- amorphous In-Ga-Zn oxide (In:Ga:Zn = 5:1:3), Ga atom (neighbours O at 1.82, 1.83, 1.83 and 1.89 Å; nearest metal In at 3.00 Å), defect-free, quenched sample 3: r2SCAN ΔSCF (remark: not checked against measurements; a learned potential made the glass) core-level Ga 2p binding-energy shift (relative to its element's mean in the defect-free film) -0.25 eV
- β-Ga2O3 in C2/m, Ca on Ga's site, charge -1, on the Ga site with 6 O at 1.94 to 2.07 Å, atom: Ga with 6 O at 1.89 to 2.07 Å, 3.1 Å from the defect: PBEsol ΔSCF on r2SCAN geometries (remark: such values missed their lab check, which had only other elements) core-level Ga 2p binding-energy shift (relative to the same site in the perfect crystal) -0.49 eV, core-level Ga 2p binding-energy shift (relative to the mean over Ga's sites in the perfect crystal) -0.55 eV
- amorphous InGaZnO4 (cooled at 270 K/ps), Ga atom (neighbours O at 1.80, 1.81, 1.87 and 1.88 Å; nearest metal Zn at 2.91 Å; 2.34 Å from the defect) at interstitial H (charge +1; as a hydroxyl; nearest metals Ga at 2.3 Å, Ga at 2.7 Å, Zn at 2.7 Å, In at 2.8 Å and Zn at 3.0 Å): HSE06 ΔSCF on r2SCAN geometries (remark: not checked against measurements; a learned potential made the glass; without the cell's charged background, about 0.2 eV higher per unit of positive charge) core-level Ga 2p binding-energy shift (relative to its element's mean in the defect-free film) 0.44 eV
- silicon (Si), C_Si–Ga_Si pair, charge -1, atom: Ga with 1 C at 2.15 Å and 3 Si at 2.44 Å, part of the defect: r2SCAN ΔSCF (remark: such values missed their lab check, which had only other elements; one k-point can split like atoms by about 0.3 eV) core-level Ga 2p binding-energy shift (relative to Ga on Si's site at charge -1) 0.39 eV, initial-state part of the Ga 2p shift (relative to Ga on Si's site at charge -1) 0.23 eV, final-state (screening) part of the Ga 2p shift (relative to Ga on Si's site at charge -1) 0.16 eV
- amorphous In-Ga-Zn oxide (In:Ga:Zn = 1:2:1), Ga atom (with a share of the trapped electrons; neighbours O at 1.84, 1.86 and 1.99 Å; nearest metal Ga at 2.47 Å; 1.64 Å from the defect) at an O vacancy (charge 0; the missing O was bonded to 3 Ga; nearest metals Ga at 1.6 Å, Ga at 1.6 Å, Ga at 2.4 Å, Ga at 3.2 Å and Zn at 3.4 Å): LAK ΔSCF on r2SCAN geometries (remark: not checked against measurements; a learned potential made the glass) core-level Ga 2p binding-energy shift (relative to its element's mean in the defect-free film) -0.56 eV
- amorphous In-Ga oxide (In:Ga = 1:1), Ga atom (neighbours O at 1.81, 1.82, 1.87 and 1.93 Å; nearest metal Ga at 2.91 Å; 3.95 Å from the defect) at an O vacancy (charge +2; the missing O was bonded to 4 In; nearest metals In at 2.1 Å, In at 2.2 Å, In at 2.5 Å, In at 2.7 Å and Ga at 3.7 Å): HSE06 ΔSCF on r2SCAN geometries (remark: not checked against measurements; a learned potential made the glass; without the cell's charged background, about 0.2 eV higher per unit of positive charge) core-level Ga 2p binding-energy shift (relative to its element's mean in the defect-free film) -0.10 eV
- amorphous ternary oxide containing gallium and zinc in a mole ratio of 1 to 1, Ga atom (with a share of the trapped electrons; neighbours O at 1.82, 1.89 and 1.90 Å; nearest metal Zn at 2.41 Å; 2.09 Å from the defect) at an O vacancy holding one H (charge -1; as H on metal; the missing O was bonded to 2 Ga and 2 Zn; nearest metals Zn at 1.9 Å, Ga at 2.1 Å, Ga at 2.1 Å, Zn at 2.2 Å and Zn at 3.2 Å): r2SCAN ΔSCF (remark: not checked against measurements; a learned potential made the glass; metals trap two of the electrons, and in HSE06 such forms are almost never as stable as charge +1; without the cell's charged background, about 0.2 eV higher per unit of positive charge) core-level Ga 2p binding-energy shift (relative to its element's mean in the defect-free film) -1.13 eV
- Al2O3 layer on the (0001) surface of Al0.25Ga0.75N, Ga atom (bonded to 3 N at 1.98 to 2.11 Å and 1 Ga at 2.68 Å; 1.8 Å from the defect's centre; 5.9 Å into the Al0.25Ga0.75N from the interface at the Ga face (0001) of Al0.25Ga0.75N) at an N vacancy (charge -1; 6.1 Å into the Al0.25Ga0.75N from the interface at the N face (000-1) of Al0.25Ga0.75N) in a stack: PBEsol ΔSCF on HSE06 geometries (remark: atoms' shifts narrowly missed their lab check; one small model of the interface; the glass has partly ordered) core-level Ga 2p binding-energy shift (relative to the mean line inside the Al0.25Ga0.75N without the defect) -0.80 eV, initial-state part of the Ga 2p shift (relative to the mean line inside the Al0.25Ga0.75N without the defect) -0.27 eV, final-state (screening) part of the Ga 2p shift (relative to the mean line inside the Al0.25Ga0.75N without the defect) -0.53 eV